Computed values

Compound	System	Functional	Remark	Added thermal resistivity at 300 K [m K/kW]
β-trisilicon tetranitride	As_N center, 6h N site, charge +2, As relaxed off the site, like an interstitial beside a vacancy, no free-carrier scattering, 1e20 defects/cm³, averaged over directions	r2SCAN + T-matrix and Boltzmann transport	this method missed its lab check on dopants that give free carriers; the defect's scattering is probably a little low; this method makes the pure crystal's conductivity far too high	13